First-principles data

Q: What does DD-PBE0 on HSE06 geometries give for P on the Si site adjacent to vanadium on the Si site in 4H-silicon carbide (4H polytype, charge +1, spin 1/2, on the quasi-cubic site of Si and the quasi-cubic site of Si, about C1 symmetry, nucleus: P with 4 C at 1.78 to 1.82 Å, part of the defect, 3.12 Å from the atom with the most spin) (remark: the isotropic part lacks core polarization)?
A: The ³¹P Fermi contact hyperfine constant is 88.8 MHz and the ³¹P anisotropic hyperfine coupling constant b (A∥ = a + 2b) is 5.48 MHz.

Task: estimate the HSE06 result for Cd on the Ga site adjacent to Zn on the Ga site in cubic gallium phosphide (charge -1, spin 1/2, about Cs symmetry, nucleus: P with 2 Ga at 2.31 Å, 1 Zn at 2.36 Å and 1 Cd at 2.55 Å, with the most spin) (remark: the isotropic part lacks core polarization).
Answer: ³¹P Fermi contact hyperfine constant 64.7 MHz and ³¹P anisotropic hyperfine coupling constant b (A∥ = a + 2b) 122 MHz

Task: estimate the DD-PBE0 on HSE06 geometries result for a substitutional P dopant adjacent to the vacancy in germanium-I (at the measured lattice, charge 0, spin 1/2, about Cs symmetry, nucleus: P with 3 Ge at 2.38 Å, part of the defect, 3.75 Å from the atom with the most spin) (remark: probably depends on the cell's size; sensitive to the k-mesh; rough, as it's sensitive to the k-mesh; the isotropic part lacks core polarization).
Answer: ³¹P Fermi contact hyperfine constant 1.26 MHz and ³¹P anisotropic hyperfine coupling constant b (A∥ = a + 2b) 0.03 MHz

Q: What does r²SCAN on HSE06 geometries give for S on the P site adjacent to a vacant P site in cubic indium phosphide in F-43m, #216 (charge +1, spin 1/2, about C1 symmetry, nucleus: P with 4 In at 2.55 to 2.57 Å, 2.57 Å from the atom with the most spin) (remark: this charge is never the stable one; the isotropic part lacks core polarization)?
A: The ³¹P Fermi contact hyperfine constant is 122 MHz and the ³¹P anisotropic hyperfine coupling constant b (A∥ = a + 2b) is 18.0 MHz.

Task: estimate the r²SCAN on HSE06 geometries result for P on the Si site adjacent to a vacant Zr site in ZrSiO4 (zirconium silicate) in I41/amd, #141 (charge 0, spin 1/2, about C1 symmetry, nucleus: P with 4 O at 1.50 to 1.57 Å, part of the defect, 3.28 Å from the atom with the most spin) (remark: this charge is never the stable one; the isotropic part lacks core polarization).
Answer: ³¹P Fermi contact hyperfine constant -1.88 MHz and ³¹P anisotropic hyperfine coupling constant b (A∥ = a + 2b) 0.67 MHz